Calculated properties

We ran r2SCAN on Sr4Mg3Ir2 (space group C2/m) (remark: metallic, and in good metals electrons carry most of the heat) and found that its B/G is 1.75, its longitudinal sound velocity is 3.22 km/s, its vt is 1.83 km/s, its average elastic wave velocity vm is 2.04 km/s, its characteristic Debye temperature Θ is 195 K and its minimum lattice thermal conductivity κ_min is 0.40 W/m·K.
When Ni5Zn2Ga (space group I4/mmm) is calculated with r2SCAN, the number of electrons in occupied 3d states per Ni atom is 9.0, the band center ε_3d − EF of occupied Ni states is -1.83 eV, the number of electrons in occupied 3d states per Zn atom is 10, the band center ε_3d − EF of occupied Zn states is -7.52 eV, the number of electrons in occupied 4s states per Ga atom is 1.3 and the band center ε_4s − EF of occupied Ga states is -7.65 eV.
When Hf3Fe2Ru (space group P4/mmm) is calculated with r2SCAN, the elastic constant C11 is 344 GPa, the elastic constant C12 is 89.4 GPa, the elastic constant C13 is 85.6 GPa, the elastic constant C33 is 354 GPa, the elastic constant C44 is 70.4 GPa and the elastic constant C66 is 79.2 GPa.
We ran r2SCAN on Fe5RhPt4 (space group Pmmm) and found that its incompressibility is 216 GPa.
When Sr2Au3In4Ga (space group P-4m2) is calculated with r2SCAN, the number of electrons in occupied 4s states per Ga atom is 1.2, the band center ε_4s − EF of occupied Ga states is -6.18 eV, the number of electrons in occupied 4p states per Ga atom is 2.3 and the band center ε_4p − EF of occupied Ga states is -3.07 eV.
We ran r2SCAN on TiNi6Al5 (space group Immm) and found that its Ti 3d partial density of states at the Fermi level per eV per Ti atom is 0.97, its Ni 3d partial density of states at the Fermi level per eV per Ni atom is 0.47 and its Al 3p partial density of states at the Fermi level per eV per Al atom is 0.24.
When C8H14O6 (space group P21) is calculated with r2SCAN+rVV10, the conduction-band effective mass is 1.40 m_0.
We ran r2SCAN+U on TlMnMoF6 (space group P-31c) and found that its magnetisation μ0M is 0.57 T.
When MgPd8Ga2 (space group C2/m) is calculated with r2SCAN, the plasma energy is 4.62 eV, the rms Fermi velocity ⟨v_F²⟩^(1/2) is 5.74 ×10⁵ m/s, the ρ0λ product is 14.4 ×10⁻¹⁶ Ω m², the ħω_p,min is 4.18 eV, the highest plasma frequency ωp in any direction is 5.11 eV and the ρ0λ along the best axis is 12.4 ×10⁻¹⁶ Ω m².
When Rh9IrZn2 (space group P4/mmm) is calculated with r2SCAN, the width of the hyperbolic frequency range is 0.00 eV and the mean imaginary dielectric constant ε₂ due to interband transitions at wavelengths of 800 to 2500 nm is 94.
When Fe3TiSn2(PO4)6 (space group R3) is calculated with r2SCAN+U, the number of electrons in occupied 5p states per Sn atom is 0.9, the VBM-referenced center of mass of the occupied Sn 5p partial DOS is -4.81 eV, the number of electrons in occupied 3p states per P atom is 1.0, the VBM-referenced center of mass of the occupied P 3p partial DOS is -6.09 eV, the number of electrons in occupied 2p states per O atom is 5.1 and the VBM-referenced center of mass of the occupied O 2p partial DOS is -3.92 eV.
We ran r2SCAN+rVV10 on Hg2SeS (space group I-42d) and found that its R(450 nm) is 32 %, its R(550 nm) is 30 %, its R(633 nm) is 29 % and its R(650 nm) is 28 %.